When Y5P4Se [C2/m, no. 12] is calculated with r2SCAN, the Drude plasma frequency is 3.54 eV, the root mean square (RMS) electron velocity on the Fermi surface is 7.86 ×10⁵ m/s, the λ × ρ0 is 31.5 ×10⁻¹⁶ Ω m², the lowest Drude plasma frequency is 3.27 eV, the plasma frequency along the direction where it is highest is 3.78 eV and the ρλ along the most favorable axis is 28.3 ×10⁻¹⁶ Ω m².

When Fe2Ni3Ir2 [C2/m, no. 12] is calculated with r2SCAN, the Drude plasma frequency is 3.60 eV, the root mean square (RMS) electron velocity on the Fermi surface is 2.64 ×10⁵ m/s, the λ × ρ0 is 11.9 ×10⁻¹⁶ Ω m², the lowest Drude plasma frequency is 3.25 eV, the plasma frequency along the direction where it is highest is 3.98 eV and the ρλ along the most favorable axis is 9.86 ×10⁻¹⁶ Ω m².

We ran r²SCAN+rVV10 on Ba5YSe6 [C2/m, no. 12] and found that its Drude plasma frequency is 2.27 eV, its root mean square (RMS) electron velocity on the Fermi surface is 5.32 ×10⁵ m/s, its λ × ρ0 is 52.2 ×10⁻¹⁶ Ω m², its lowest Drude plasma frequency is 2.07 eV, its plasma frequency along the direction where it is highest is 2.61 eV and its ρλ along the most favorable axis is 40.9 ×10⁻¹⁶ Ω m².

When Nb3Fe8Al [R3m, no. 160] is calculated with r2SCAN, the Drude plasma frequency is 2.58 eV, the root mean square (RMS) electron velocity on the Fermi surface is 2.18 ×10⁵ m/s, the λ × ρ0 is 17.6 ×10⁻¹⁶ Ω m², the lowest Drude plasma frequency is 2.41 eV, the plasma frequency along the direction where it is highest is 2.67 eV and the ρλ along the most favorable axis is 16.1 ×10⁻¹⁶ Ω m².

We ran r2SCAN on La2Pt3AgAl4 [P-4m2, no. 115] and found that its Drude plasma frequency is 4.23 eV, its root mean square (RMS) electron velocity on the Fermi surface is 4.44 ×10⁵ m/s, its λ × ρ0 is 13.1 ×10⁻¹⁶ Ω m², its lowest Drude plasma frequency is 2.88 eV, its plasma frequency along the direction where it is highest is 4.76 eV and its ρλ along the most favorable axis is 10.3 ×10⁻¹⁶ Ω m².

We ran r2SCAN on Ni2CuAl2 [C2/c, no. 15] and found that its Drude plasma frequency is 4.20 eV, its root mean square (RMS) electron velocity on the Fermi surface is 4.74 ×10⁵ m/s, its λ × ρ0 is 14.4 ×10⁻¹⁶ Ω m², its lowest Drude plasma frequency is 3.69 eV, its plasma frequency along the direction where it is highest is 4.50 eV and its ρλ along the most favorable axis is 12.9 ×10⁻¹⁶ Ω m².

We ran r2SCAN on La2PdAg [Amm2, no. 38] and found that its Drude plasma frequency is 3.99 eV, its root mean square (RMS) electron velocity on the Fermi surface is 4.13 ×10⁵ m/s, its λ × ρ0 is 13.5 ×10⁻¹⁶ Ω m², its lowest Drude plasma frequency is 3.67 eV, its plasma frequency along the direction where it is highest is 4.34 eV and its ρλ along the most favorable axis is 11.2 ×10⁻¹⁶ Ω m².

We ran r2SCAN on Ca2Pd5Sb2 [P4/mmm, no. 123] and found that its Drude plasma frequency is 4.79 eV, its root mean square (RMS) electron velocity on the Fermi surface is 7.46 ×10⁵ m/s, its λ × ρ0 is 16.9 ×10⁻¹⁶ Ω m², its lowest Drude plasma frequency is 4.69 eV, its plasma frequency along the direction where it is highest is 4.98 eV and its ρλ along the most favorable axis is 16.3 ×10⁻¹⁶ Ω m².

When Zr3Pd2Al7 [R-3m, no. 166] is calculated with r2SCAN, the Drude plasma frequency is 3.08 eV, the root mean square (RMS) electron velocity on the Fermi surface is 4.66 ×10⁵ m/s, the λ × ρ0 is 26.2 ×10⁻¹⁶ Ω m², the lowest Drude plasma frequency is 2.82 eV, the plasma frequency along the direction where it is highest is 3.20 eV and the ρλ along the most favorable axis is 24.9 ×10⁻¹⁶ Ω m².

When AuBi3 [P21/m, no. 11] is calculated with r²SCAN+rVV10, the Drude plasma frequency is 5.27 eV, the root mean square (RMS) electron velocity on the Fermi surface is 8.47 ×10⁵ m/s, the λ × ρ0 is 16.1 ×10⁻¹⁶ Ω m², the lowest Drude plasma frequency is 4.13 eV, the plasma frequency along the direction where it is highest is 6.41 eV and the ρλ along the most favorable axis is 11.6 ×10⁻¹⁶ Ω m².

We ran r²SCAN+rVV10 on Sr4P [Pm-3m, no. 221] and found that its Drude plasma frequency is 1.53 eV, its root mean square (RMS) electron velocity on the Fermi surface is 2.60 ×10⁵ m/s, its λ × ρ0 is 61.1 ×10⁻¹⁶ Ω m² and its spin polarisation of the current is -48 %.

When La2Pt4ZnSb3 [P-4m2, no. 115] is calculated with r2SCAN, the Drude plasma frequency is 3.96 eV, the root mean square (RMS) electron velocity on the Fermi surface is 5.62 ×10⁵ m/s, the λ × ρ0 is 18.6 ×10⁻¹⁶ Ω m², the lowest Drude plasma frequency is 3.29 eV, the plasma frequency along the direction where it is highest is 4.25 eV and the ρλ along the most favorable axis is 15.7 ×10⁻¹⁶ Ω m².

We ran r2SCAN on MgCo2Ga3 [Cmcm, no. 63] and found that its Drude plasma frequency is 3.41 eV, its root mean square (RMS) electron velocity on the Fermi surface is 3.61 ×10⁵ m/s, its λ × ρ0 is 17.3 ×10⁻¹⁶ Ω m², its lowest Drude plasma frequency is 3.32 eV, its plasma frequency along the direction where it is highest is 3.53 eV and its ρλ along the most favorable axis is 16.4 ×10⁻¹⁶ Ω m².

We ran r2SCAN on Mo2Rh3Ir3 [Amm2, no. 38] and found that its Drude plasma frequency is 4.81 eV, its root mean square (RMS) electron velocity on the Fermi surface is 4.36 ×10⁵ m/s, its λ × ρ0 is 10.1 ×10⁻¹⁶ Ω m², its lowest Drude plasma frequency is 4.34 eV, its plasma frequency along the direction where it is highest is 5.03 eV and its ρλ along the most favorable axis is 9.54 ×10⁻¹⁶ Ω m².

When Zr3Co2Zn [P4/mmm, no. 123] is calculated with r2SCAN, the Drude plasma frequency is 2.59 eV, the root mean square (RMS) electron velocity on the Fermi surface is 3.41 ×10⁵ m/s, the λ × ρ0 is 27.2 ×10⁻¹⁶ Ω m², the lowest Drude plasma frequency is 1.46 eV, the plasma frequency along the direction where it is highest is 3.00 eV and the ρλ along the most favorable axis is 20.7 ×10⁻¹⁶ Ω m².

When VFe3 [Fm-3m] is calculated with r2SCAN, the Drude plasma frequency is 5.39 eV, the root mean square (RMS) electron velocity on the Fermi surface is 5.22 ×10⁵ m/s, the λ × ρ0 is 9.24 ×10⁻¹⁶ Ω m² and the spin polarisation of the current is 27 %.

We ran r2SCAN on La2Pt3ZnP4 [P-4m2, no. 115] and found that its Drude plasma frequency is 2.55 eV, its root mean square (RMS) electron velocity on the Fermi surface is 4.63 ×10⁵ m/s, its λ × ρ0 is 40.0 ×10⁻¹⁶ Ω m², its lowest Drude plasma frequency is 1.89 eV, its plasma frequency along the direction where it is highest is 2.83 eV and its ρλ along the most favorable axis is 33.5 ×10⁻¹⁶ Ω m².

We ran r2SCAN on RhPdCuAl [F-43m] and found that its Drude plasma frequency is 5.22 eV, its root mean square (RMS) electron velocity on the Fermi surface is 8.37 ×10⁵ m/s and its λ × ρ0 is 15.1 ×10⁻¹⁶ Ω m².

When YVRu2 [P4/mmm, no. 123] is calculated with r2SCAN, the Drude plasma frequency is 4.10 eV, the root mean square (RMS) electron velocity on the Fermi surface is 4.13 ×10⁵ m/s, the λ × ρ0 is 14.4 ×10⁻¹⁶ Ω m², the lowest Drude plasma frequency is 3.84 eV, the plasma frequency along the direction where it is highest is 4.22 eV and the ρλ along the most favorable axis is 14.4 ×10⁻¹⁶ Ω m².

When Rb2PaW3O12 [R-3m, no. 166] is calculated with r2SCAN, the Drude plasma frequency is 1.85 eV, the root mean square (RMS) electron velocity on the Fermi surface is 2.60 ×10⁵ m/s, the λ × ρ0 is 38.9 ×10⁻¹⁶ Ω m², the lowest Drude plasma frequency is 1.74 eV, the plasma frequency along the direction where it is highest is 2.06 eV and the ρλ along the most favorable axis is 30.5 ×10⁻¹⁶ Ω m².

When Hf3TaFe8 [R3m, no. 160] is calculated with r2SCAN, the Drude plasma frequency is 3.52 eV, the root mean square (RMS) electron velocity on the Fermi surface is 3.68 ×10⁵ m/s, the λ × ρ0 is 15.3 ×10⁻¹⁶ Ω m², the lowest Drude plasma frequency is 3.42 eV, the plasma frequency along the direction where it is highest is 3.57 eV and the ρλ along the most favorable axis is 14.9 ×10⁻¹⁶ Ω m².

When BaTe3 [Pmma] is calculated with r²SCAN+rVV10, the Drude plasma frequency is 1.82 eV, the root mean square (RMS) electron velocity on the Fermi surface is 5.83 ×10⁵ m/s, the λ × ρ0 is 99.3 ×10⁻¹⁶ Ω m², the lowest Drude plasma frequency is 0.28 eV, the plasma frequency along the direction where it is highest is 3.04 eV and the ρλ along the most favorable axis is 37.8 ×10⁻¹⁶ Ω m².

When Hf5In2Al [I4/mmm, no. 139] is calculated with r2SCAN, the Drude plasma frequency is 3.68 eV, the root mean square (RMS) electron velocity on the Fermi surface is 3.74 ×10⁵ m/s, the λ × ρ0 is 15.1 ×10⁻¹⁶ Ω m², the lowest Drude plasma frequency is 2.61 eV, the plasma frequency along the direction where it is highest is 4.11 eV and the ρλ along the most favorable axis is 12.0 ×10⁻¹⁶ Ω m².

When Sr3CoFe2O9 [C2/m] is calculated with r²SCAN+U, the Drude plasma frequency is 1.91 eV, the root mean square (RMS) electron velocity on the Fermi surface is 4.50 ×10⁵ m/s, the λ × ρ0 is 65.6 ×10⁻¹⁶ Ω m², the lowest Drude plasma frequency is 1.77 eV, the plasma frequency along the direction where it is highest is 2.02 eV and the ρλ along the most favorable axis is 57.2 ×10⁻¹⁶ Ω m².